Computed values

- HfO2 on Ga-terminated GaAs(001), mean line of the regular Hf atoms inside the amorphous HfO2 in a stack: PBEsol on HSE06 geometries (remark: one small model of the interface; the frozen core made Hf's shifts 21% too large in test molecules) standard deviation of the initial-state Hf 4f core-level shift across atoms 0.26 eV
- HfO₂ on the In-terminated (001) face of InAs, mean line of the regular Hf atoms inside the amorphous HfO2 in a stack: PBEsol on HSE06 geometries (remark: one small model of the interface; the frozen core made Hf's shifts 21% too large in test molecules) standard deviation of the initial-state Hf 4f core-level shift across atoms 0.32 eV
- amorphous HfO₂ sandwiched between W(110) electrodes with 6.2 additional O atoms/nm², mean line of the regular Hf atoms 3 to 5.5 Å from the metal in the amorphous HfO2 in a stack: PBEsol on r²SCAN geometries (remark: one small model of the interface; the stack has a lower, rebuilt form; the frozen core made Hf's shifts 21% too large in test molecules) standard deviation of the initial-state Hf 4f core-level shift across atoms 0.20 eV
- HfSiO₄/Si(001) interface, mean line of the regular Hf atoms inside the amorphous HfSiO4 in a stack: PBEsol on HSE06 geometries (remark: one small model of the interface; the frozen core made Hf's shifts 21% too large in test molecules) standard deviation of the initial-state Hf 4f core-level shift across atoms 0.38 eV
- Hf₀.₅Zr₀.₅O₂ (orthorhombic, (100) orientation) on SiO₂ (amorphous), mean line of the regular Hf atoms inside the orthorhombic Hf0.5Zr0.5O2 in a stack: PBEsol on HSE06 geometries (remark: one small model of the interface; the alloy is an ordered stand-in; the frozen core made Hf's shifts 21% too large in test molecules) standard deviation of the initial-state Hf 4f core-level shift across atoms 0.10 eV
- TaC–monoclinic HfO₂–TaC junction with all three layers (001)-oriented, mean line of the regular Hf atoms 3 to 5.5 Å from the metal in the monoclinic HfO2(001) in a stack: PBEsol on r²SCAN geometries (remark: one small model of the interface; the frozen core made Hf's shifts 21% too large in test molecules) standard deviation of the initial-state Hf 4f core-level shift across atoms 0.35 eV
- orthorhombic Hf0.5Zr0.5O2 between W(001) electrodes with 6.0 more O per nm², mean line of the regular Hf atoms 3 to 5.5 Å from the metal in the orthorhombic Hf0.5Zr0.5O2 in a stack: PBEsol on r²SCAN geometries (remark: one small model of the interface; the stack has a lower, rebuilt form; the frozen core made Hf's shifts 21% too large in test molecules) standard deviation of the initial-state Hf 4f core-level shift across atoms 0.16 eV
- HfO₂ (orthorhombic, (100) orientation) on Al₂O₃ (amorphous), mean line of the regular Hf atoms inside the orthorhombic HfO2 in a stack: PBEsol on HSE06 geometries (remark: one small model of the interface; the frozen core made Hf's shifts 21% too large in test molecules) standard deviation of the initial-state Hf 4f core-level shift across atoms 0.09 eV
- amorphous HfO2 between TaN(001) electrodes, mean line of the regular Hf atoms 3 to 5.5 Å from the metal in the amorphous HfO2 in a stack: PBEsol on r²SCAN geometries (remark: one small model of the interface; the frozen core made Hf's shifts 21% too large in test molecules) standard deviation of the initial-state Hf 4f core-level shift across atoms 0.42 eV
- amorphous HfO2 between Ti3AlC(001) electrodes, mean line of the regular Hf atoms 3 to 5.5 Å from the metal in the amorphous HfO2 in a stack: PBEsol on r²SCAN geometries (remark: one small model of the interface; the frozen core made Hf's shifts 21% too large in test molecules) standard deviation of the initial-state Hf 4f core-level shift across atoms 0.31 eV